Simulation summary

With transition-state theory on HSE06-D3(BJ)//r²SCAN+rVV10, we obtain for the reaction [C5H13O2Si]* + Ru(chd)(CO)3 → [C5H13O2Si]Ru(chd)(CO)2* + CO (Ru(chd)(CO)3 = tricarbonyl(1,3-cyclohexadiene)ruthenium) at a full inhibitor layer of trimethoxy(propyl)silane (bound by Si(nPr)(OMe)3 + H* → SiC5H13O2* + CH4O; 2.8 per nm²), less one molecule per cell, on a-SiO2 with a surface OH coverage of 4.1 per nm² (1.45 nm² cell, gas at 10 Pa) (remark: not checked against measurements; an unconfirmed saddle; one patch of a glass that a learned potential made; the separated products may be too high; the slab has a lower form; with estimated vibrations) a log10 of net reaction events per site per second at 150 °C, disregarding competing reactions of -16.2, a log10 of net reaction events per site per second at 250 °C, disregarding competing reactions of -13.5 and a log10 of net reaction events per site per second at 350 °C, disregarding competing reactions of -11.5.